Simulation summary

Q: What does rVV10 give for a 2D form of orthorhombic TiSnSe4 in Pmn2_1 (2L)?
A: The calculated band-gap energy is 0.0 eV.

Q: What does RPBE give for orthorhombic SnGe(001) in Pmma (18.8 Å thick hydrogen-passivated film)?
A: The WF is 4.5 eV.

Q: What does HSE06@PBE give for rhombohedral InAlN2(11-20) in R3m (9.9 Å thick film)?
A: The calculated minimum vertical band gap is 2.026 eV.
When Al0.5In0.5N (alloy, wurtzite, P63mc) is measured, the optical gap is 2.56 eV (film, sputtered on sapphire, degenerate n-type 10^20-10^21 cm-3, Burstein-Moss shifted).

Q: What does DFT (PBEsol) give for orthorhombic RuVO4(010) in Cmmm (9.9 Å thick film)?
A: The WF is 6.4 eV.